First-principles data

Ni3In2Bi (P-6m2, No. 187), neutral Ni on the Bi site (NiBi), pure-element reservoirs, 36-atom supercell by HSE06 (remark: doubtful: it includes the strain energy of another functional's geometry) => E_f 1.38 eV
Ti4MoCo3 (P4/mmm) by PBEsol => cell volume per atom 13.3 Å³/atom
FePt2 (I4/mmm), (001) surface, 17.0 Å film by MS-B86bl (remark: doubtful: it includes the strain energy of another functional's geometry) => surface energy 1.67 J m-2
Ni4Si (I4/m) by PET-OMAD-S (machine-learned potential) => cell volume per atom 10.4 Å³/atom
CaScGa (P4/nmm, No. 129), neutral interstitial N atom (N(i)), supercell size: 24 atoms by r2SCAN => maximum host-atom displacement 0.628 angstrom
Fe4Pt3Ni5 (Pm, No. 6), neutral Ni vacancy defect (VNi) (site 3 of 3), pure-element reservoirs, 24-atom supercell by PBEsol => E_f 1.73 eV
Zr2C (R-3m), (11-20) surface, 5.0 Å film by r2SCAN => DOS near EF (about ±0.2 eV) 0.895 states/eV per atom
HgTeSe2 (C2/m), sheet, 3 layers by HSEsol => computed Eg 1.18 eV
ordered InP0.5As0.5 (Cm, No. 8), neutral As on the In site (AsIn) (site 2 of 4), supercell size: 32 atoms by r2SCAN+D3(BJ) => computed largest spacing between adjacent energy levels near the Fermi level 0.363 eV, computed energy separation between the highest filled and lowest empty states 0.363 eV
Ga3AlAs2Sb2 (P1), Si substituting for Ga (site 2 of 3), 1 in 12 by r2SCAN => lattice parameter along the a axis 4.193 angstrom, unit-cell parameter b 7.265 angstrom, lattice constant c 7.254 angstrom, average of the 4 shortest interatomic distances from the doping site 2.528 angstrom, ΔV/V (per-atom volumes) 0.279 %
L12 AuCu3, Cu-site Mg (MgCu), 16.7% Mg doping by r2SCAN => DOS near EF (about ±0.4 eV) 0.293 states/eV per atom
SrTl2O2 (R-3m) by rVV10 => frequency of the lowest Γ-point optical mode (negative values denote imaginary frequencies) 34.98 cm⁻¹
europium(III) oxybromide (P4/nmm, No. 129), (100) surface plane, thickness t = 9.9 Å by HSE06 => VBM depth below vacuum 6.17 eV
Ca4Cu3AgTe4F4 (I-42m, No. 121) by r2SCAN => electron effective mass 0.27 m_0
BaGeP2 (I-42d), neutral Ge-on-P antisite, 32-atom cell, from the pure elements by HSE06 (remark: doubtful: it includes the strain energy of another functional's geometry) => E_f 1.60 eV
TiRh3 (Pm-3m), Cr substituting for Ti, 1 in 8 by SevenNet-0 (machine-learned potential) => energy of substitution 2.13 eV